Computed values

compound	system	theory	remark	work function shift ΔΦ on coating [eV]
bare NiAl(110)	ordered monolayer of the thiol C4H10S (R-SH → RS* + ½ H2, R = butyl), 3.46 molecules per nm², 2 per cell	rev-vdW-DF2	this kind of calculation missed its lab check; such changes were mostly too negative	-1.45